{"compound": "hexagonal GaN", "system": "interstitial H atom, in the q = -1 charge state", "method": "r²SCAN", "on-site force constant of H along the softest direction [eV/Å²]": 5.6, "intermediate principal on-site spring constant k_mid of hydrogen [eV/Å²]": 7.5, "on-site spring constant k_max of hydrogen in the direction of greatest stiffness [eV/Å²]": 7.5}
{"compound": "gas-phase dissociative ionization e⁻ + AlMe(SiMe3) → Al(SiMe3)⁺ + CH3 + 2 e⁻", "method": "ωB97M-V//ωB97X-D3(BJ)", "remark": "not checked against measurements", "thermodynamic energy threshold E_thr at 0 K [eV]": 8.61}
{"compound": "substitutional Zn impurity at a lattice site 3.0 Å beneath the (101̄0) surface of Ru", "method": "rev-vdW-DF2", "remark": "this method missed its lab check on pure metals", "substitution energy of Zn for Ru relative to bulk Zn and bulk Ru [eV]": 0.62, "ΔE_seg (this site minus the equivalent site at 4.6 Å depth) [eV]": 0.11}
{"compound": "gas-phase reaction CuCp(N2) → CuCp + N2", "method": "r2SCAN-D4//PBE0-D3(BJ)", "remark": "this method missed its lab check", "bond dissociation enthalpy at 298 K [kJ mol⁻¹]": 162.8}
{"compound": "wurtzite CdS", "space_group": "P6₃mc", "system": "W dopant on a Cd site", "method": "DD-RSH-CAM", "remark": "a charge may not be stable", "maximum stable charge state, q_max [e]": 4}
{"compound": "SiMe3(NEt2) adsorbed on amorphous SiO2 with 4.1 OH per nm²", "system": "non-dissociative adsorption, θ = 0.69 nm⁻²", "method": "ωB97M-V//r2SCAN+rVV10", "remark": "the same calculation in r2SCAN+rVV10 missed its lab check; one small patch, and a learned potential made the glass; the surface is metastable, as it has a lower form; at best metastable, as a reacted form is lower in r2SCAN+rVV10", "binding energy to the surface (negative if bound) [eV]": -1.02}
{"compound": "a-Si₃N₄ with 4.3 NH₂/nm² and 4.3 NH/nm²", "system": "etch step (*N)2Si(OH)2 + H2O(g) → (*N)Si(OH)3 + *NH (H2O breaking the Si-N back bond; once the site has reacted with 1 H2O), Si site with initial bond lengths Si-O 1.63, 1.66 Å and Si-N 1.75, 1.79 Å, breaking the 1.75 Å bond, 1.16 nm² cell", "method": "RPBE//r2SCAN+rVV10", "remark": "not checked against measurements; its edge-sharing tetrahedra may be unusually reactive; one patch of a glass that a learned potential made; one site of one small amorphous model; the surface is metastable, as it has a lower form", "reaction energy from separated reactants to product [eV]": 0.89}
{"compound": "SiCl₃ adsorbate on the clean (111) surface of copper", "system": "non-dissociative adsorption, θ = 1.14 nm⁻²", "method": "rev-vdW-DF2", "remark": "the same calculation in r2SCAN+rVV10 missed its lab check", "binding energy to the surface (negative if bound) [eV]": -2.27}
{"compound": "gas-phase ion-pair formation e⁻ + MgH(NHMe) → Mg(NHMe)⁺ + H⁻ + e⁻", "method": "r2SCAN-D4//ωB97X-D3(BJ)", "remark": "not checked against measurements", "thermodynamic energy threshold E_thr at 0 K [eV]": 9.26}
{"compound": "dissociation of adsorbed Ti(CH₃CH(CH₃)O)4 into adsorbed Ti(CH₃CH(CH₃)O)3 and CH₃CH(CH₃)O on Al-terminated Al₃Ti(110)", "method": "rev-vdW-DF2", "Ti-O bond length in the transition state (breaking bond) [Å]": 2.98, "imaginary frequency of the transition state (magnitude, rigid slab) [cm-1]": 153, "Q_ads^TS (Bader, net) [e]": -2.11, "ZPE(TS) − ZPE(reactant state) [eV]": -0.04}
{"compound": "non-crystalline Al₂O₃ with 7.2 surface OH groups per square nanometer", "system": "reaction [C5H7O2]* + MoCp2H2 → H* + [C5H7O2]MoH(C5H5)2 (MoCp2H2 = bis(cyclopentadienyl)dihydridomolybdenum) at a full inhibitor layer of acetylacetone (enol) (bound by Hacac + OH* → C5H7O2* + H2O; 3.6 per nm²), lateral cell area: 1.11 nm²", "method": "rev-vdW-DF2//r2SCAN+rVV10", "remark": "not checked against measurements; from a constrained structure, not a true saddle; one patch of a glass that a learned potential made; the slab has a lower form", "E_TS − E(separated reactants) [eV]": 8.22, "activation barrier relative to the adsorbed state [eV]": 8.78}
{"compound": "O atom loss from gaseous Rh(O)H₂ to form RhH₂", "method": "CCSD(T)//ωB97X-D3(BJ)", "remark": "not checked against measurements; some of this molecule's thresholds have a large triples correction", "0 K bond dissociation energy [eV]": 3.49}
{"compound": "gaseous RhOCl(CO)2", "method": "PW6B95-D3(BJ)//ωB97X-D3(BJ)", "remark": "the singlet is spin-contaminated, so the true gap may be twice this", "singlet–triplet energy difference (singlet minus triplet) [kJ mol⁻¹]": 28.9}
{"compound": "CHNH₂/RuAl(100) (Al-terminated)", "method": "r2SCAN+rVV10//rev-vdW-DF2", "remark": "the same calculation in rev-vdW-DF2 missed its lab check", "formation energy E_f with respect to gaseous CH₄, NH₃ and H₂ [eV]": 1.64}
{"compound": "CCN/CoSi₂(111) (Si-terminated)", "method": "RPBE//rev-vdW-DF2", "remark": "the same calculation in rev-vdW-DF2 missed its lab check", "formation energy E_f with respect to gaseous CH₄, NH₃ and H₂ [eV]": 5.26}
{"compound": "amorphous In-Ga-Zn-O (In:Ga:Zn = 1:3:6)", "system": "Ga atom (bonded to 5 O at 1.88 to 2.05 Å), quenched sample no. 2, free of defects", "method": "LAK on r2SCAN geometries", "remark": "such values missed their lab check; a learned potential made the glass", "⁷¹Ga quadrupolar coupling constant C_Q [MHz]": 17.5}
{"compound": "dissociation step *CHNH₂ → *NH₂ + *CH on the (110) facet of W", "method": "harmonic transition-state theory on RPBE//rev-vdW-DF2", "log10 of the forward rate constant in s⁻¹ at 200 °C": 9.1, "log10 of the forward rate constant in s⁻¹ at 300 °C": 9.9, "log10 of the forward rate constant in s⁻¹ at 400 °C": 10.5, "lg(k_rev/s⁻¹) at 300 °C, site-normalised, unit coverages": -4.4}
{"compound": "gas-phase reaction MoCl4(OiPr) → MoCl4 + OiPr", "method": "PBE0-D3(BJ)", "remark": "not checked against measurements", "bond dissociation enthalpy at 298 K [kJ mol⁻¹]": 226.2, "molar reaction entropy Δ_rS_m at 298 K and 1 bar [J/(mol K)]": 173}
{"compound": "Br₇Ta₃", "space_group": "Cmce", "method": "rev-vdW-DF2", "shortest Br-Ta interatomic distance [Å]": 2.587, "minimum Ta-Ta distance [Å]": 2.859}
{"compound": "HBr + bare TiN(111) (Ti-terminated) system", "system": "coverage 1.08 per nm², reacted: split into Br (on Ti) and H (on Ti), 1 Br-H bond opened", "method": "rev-vdW-DF2", "remark": "the same calculation in r2SCAN+rVV10 missed its lab check; other products may be lower", "energy change on reactive adsorption of the gas-phase molecule (negative if exothermic) [eV]": -4.52}
{"compound": "gas-phase protolysis Rh(C2H4)2Cp + CH3OH → Rh(C2H4)2(CH3O) + CpH", "method": "transition-state theory with Eckart tunneling on r2SCAN-D4//ωB97X-D3(BJ)", "remark": "the same calculation in ωB97M-V missed its lab check on rates", "log10 rate constant (cm3 molecule-1 s-1, 100 °C, high-P limit)": -30.3, "log10 rate constant (cm3 molecule-1 s-1, 200 °C, high-P limit)": -26.6, "log10 rate constant (cm3 molecule-1 s-1, 300 °C, high-P limit)": -24.6, "log10 rate constant (cm3 molecule-1 s-1, 400 °C, high-P limit)": -23.1}
{"compound": "single Au atom adsorbed at an A-type, square-microfaceted step of Co(0001)", "method": "transition-state theory on r2SCAN+rVV10 with RPBE's prefactor", "remark": "this method missed its lab check on barriers; the prefactor is assumed, and may be tenfold off", "rate constant k(25 °C) per path for descent of the step by the exchange mechanism [s⁻¹]": 1.8e+07, "rate constant k(100 °C) per path for descent of the step by the exchange mechanism [s⁻¹]": 1.6e+08, "rate constant k(250 °C) per path for descent of the step by the exchange mechanism [s⁻¹]": 1.9e+09, "rate constant k(400 °C) per path for descent of the step by the exchange mechanism [s⁻¹]": 7.5e+09}
{"compound": "H/Ir(100) with 10.2 H atoms nm⁻² adsorbed on the originally clean surface", "system": "lateral cell area of 1.18 nm²", "method": "r2SCAN+rVV10", "remark": "from a provisional projection", "mean ICOHP in the starting surface of the iridium–iridium back bonds that remain intact, surface Ir subsequently bonded to 1 added H [eV]": -1.62, "avg. ICOHP (Ir–Ir back bonds, intact), after modification, surface Ir bound to 1 added H [eV]": -1.52}
{"compound": "amorphous In-Ga-Zn-O (In:Ga:Zn = 4:2:3)", "system": "O atom (bonded to 2 In, 1 Ga and 1 Zn; 3.08 Å from the defect) at interstitial H (charge -1; as H on metal; nearest metals In at 1.8 Å, Zn at 1.8 Å, Ga at 2.8 Å, In at 2.9 Å and Zn at 3.0 Å)", "method": "HSE06 on r2SCAN geometries", "remark": "such values missed their lab check; a learned potential made the glass; usually not the lowest form at this charge", "C_Q(¹⁷O) [MHz]": 2.46}
{"compound": "zirconium-doped tetragonal-phase HfO₂ (P42/nmc), doping level 75% of cation sites", "system": "zero stress, one Zr₂₄Hf₈O₆₄ special quasirandom structure (SQS)", "method": "r²SCAN", "remark": "the same calculation in r2SCAN+rVV10 missed its lab check", "energy above the polar orthorhombic phase (Pca2_1) [meV per formula unit]": 43.3}
{"compound": "wurtzite AlN with La on 16.7% of the cation sites, with the dopants filling whole columns along c", "system": "stress-free, Al40La8N48 cell, uniform polarization reversal through the layered hexagonal structure", "method": "r2SCAN+rVV10", "remark": "not checked against measurements", "polarization switching barrier [meV per formula unit]": 348.7, "ΔE between final and initial polarization states, E_final − E_initial, with dopants kept on their original sites [meV per formula unit]": -0.1, "ferroelectric polarization P_s along c, half of the total reversal 2P_s [μC/cm²]": 120.9}
{"compound": "Al₇N₈Sc", "space_group": "Cm", "system": "B dopant on a N site, chemically ordered alloy, 2a site, 4 Al neighbors, mean bond length 1.94 Å", "method": "r2SCAN with HSE06 band edges", "remark": "the host's gap may be too narrow", "trap level E_t − E_v (+/0) [eV]": 2.08, "trap depth E_c − E_t (+/0) [eV]": 3.27, "trap level E_t − E_v (0/-) [eV]": 2.78, "trap depth E_c − E_t (0/-) [eV]": 2.57, "trap level E_t − E_v (-/2-) [eV]": 3.51, "trap depth E_c − E_t (-/2-) [eV]": 1.84}
{"compound": "rock salt AlN with Dy on 4.17% of the cation sites", "system": "stress-free, one quasi-random Al46Dy2N48 cell", "method": "LDA", "remark": "the same calculation in HSE06 missed its lab check; 4f levels left out", "calculated energy gap (counting any defect levels) [eV]": 3.83}
{"compound": "F_O in low-density a-InGaZnO₄ (5.24 g/cm³)", "system": "O position with first-shell Ga at 1.86, 1.90 Å and Zn at 2.03, 2.27 Å in the undefected host, E_F at the CB minimum, (1/2)F₂ and (1/2)O₂ as energy references", "method": "r²SCAN", "remark": "a learned potential made the glass; not checked against measurements; one site in one model; the ion has left its site, so it's more like an interstitial near a neutral vacancy", "energy required to form the defect in charge state -1 [eV]": 0.66}
{"compound": "AlN(0001), with three F for every four top Al atoms", "method": "HSE06//r2SCAN+rVV10", "remark": "the slab has an unscreened polarization field; a thin slab's edges, which may be those of its other face", "valence band maximum relative to vacuum [eV]": -9.03}
{"compound": "cubic zinc-blende Al₀.₆₇Sc₀.₃₃N with 12.5% of the cations substituted by Y", "system": "zero stress, one Al₂₆Sc₁₆Y₆N₄₈ special quasirandom structure (SQS)", "method": "r2SCAN+rVV10", "remark": "not checked against measurements", "unit-cell dimension a [Å]": 4.637}
{"compound": "orthorhombic Hf0.5Zr0.5O2 between TiN(111) electrodes with 5.6 more O per nm²", "system": "interstitial B (1.6 Å into the orthorhombic Hf0.5Zr0.5O2 from the electrode's outer plane that the polarization points towards; nearest its centre are B at 0.0 Å, O at 1.5 Å and Ti at 2.2 Å) in a stack", "method": "PBEsol on r2SCAN geometries", "remark": "atoms' shifts narrowly missed their lab check; one small model of the interface; the oxide has a head-to-head domain wall; includes a wider rearrangement of the stack; atoms move off their sites", "defect-induced initial-state N 1s core-level shift for one atom 3.2 Å from the defect center [eV]": -0.04, "defect-induced initial-state N 1s core-level shift for one atom 3.3 Å from the defect center [eV]": -0.05, "initial-state O 1s core-electron binding energy shift (ΔCEBE) induced by the defect on one atom lying 3.3 Å from its centre, the lower in value of 2 classes at that radius [eV]": -0.06, "defect-induced ΔE_B(O 1s) (initial state, one atom 3.3 Å from the defect center, higher of 2 distinct values there) [eV]": 0.31}